Computed values

Crystal & Case & Method & Remark & Result \\
\hline
amorphous InGaZnO4 & O atom (bonded to 1 In, 2 Ga and 1 Zn; 3.61 Å from the defect) at interstitial H (charge -1; as H on metal; nearest metals Zn at 1.7 Å, Ga at 1.7 Å, Ga at 3.1 Å, In at 3.4 Å and In at 3.4 Å) & r²SCAN & such values missed their lab check; a learned potential made the glass; usually not the lowest form at this charge; includes a lasting rearrangement of the glass; the sign means little, as η is near 1 & oxygen-17 quadrupolar coupling C_Q -0.60 MHz; electric field gradient asymmetry parameter 0.95 \\
amorphous In-Ga-Zn oxide (In:Ga:Zn = 1:4:1) & O atom (bonded to 1 In, 1 Ga and 1 Zn; 3.64 Å from the defect) at interstitial H (charge +1; as a hydroxyl; nearest metals Ga at 2.4 Å, Ga at 2.6 Å, In at 2.6 Å, Ga at 2.8 Å and Ga at 2.9 Å) & LAK on r2SCAN geometries & such values missed their lab check; a learned potential made the glass; includes a lasting rearrangement of the glass & oxygen-17 quadrupolar coupling C_Q 3.63 MHz \\
amorphous In$_2$O$_3$ & O atom (bonded to 4 In at 2.11 to 2.23 Å), quenched, defect-free, sample ID 2 & r2SCAN with semicore states & such values missed their lab check; a learned potential made the glass & oxygen-17 quadrupolar coupling C_Q -2.31 MHz \\
a-InGaZnO (In:Ga:Zn = 4:2:3) & O atom (bonded to 3 In and 1 Zn at 1.95 to 2.34 Å), quenched, defect-free, sample ID 3 & HSE06 on r2SCAN geometries & such values missed their lab check; a learned potential made the glass & oxygen-17 quadrupolar coupling C_Q 2.86 MHz \\
a-InGaZnO (In:Ga:Zn = 5:1:3) & O atom (neighbours Ga at 1.81 Å (which has 4 O), Zn at 1.92 Å (4 O), In at 2.11 Å (5 O); 2.8 Å from the defect) at an O vacancy (charge 0; the missing O was bonded to 2 In, 1 Ga and 1 Zn; nearest metals Ga at 1.8 Å, In at 2.1 Å, In at 2.1 Å, Zn at 2.5 Å and Ga at 3.5 Å) & HSE06 on r2SCAN geometries & such values missed their lab check; a learned potential made the glass & oxygen-17 quadrupolar coupling C_Q 4.60 MHz; electric field gradient asymmetry parameter 0.24 \\
amorphous Ga$_2$O$_3$ & O atom (bonded to 3 Ga at 1.88 to 1.90 Å), quenched, defect-free, sample ID 4 & HSE06 on r2SCAN geometries & such values missed their lab check; a learned potential made the glass & oxygen-17 quadrupolar coupling C_Q 6.00 MHz \\
a-InGaZnO (In:Ga:Zn = 1:2:1) & O atom (bonded to 1 In, 1 Ga and 1 Zn at 1.79 to 2.05 Å), quenched, defect-free, sample ID 4 & LAK on r2SCAN geometries & such values missed their lab check; a learned potential made the glass & oxygen-17 quadrupolar coupling C_Q 4.57 MHz \\
amorphous In-Ga-Zn oxide (In:Ga:Zn = 3:1:2) & O atom (bonded to 1 In, 1 Ga and 2 Zn at 1.91 to 2.12 Å), defect-free, quenched sample 3 & HSE06 on r2SCAN geometries & such values missed their lab check; a learned potential made the glass & oxygen-17 quadrupolar coupling C_Q 2.80 MHz \\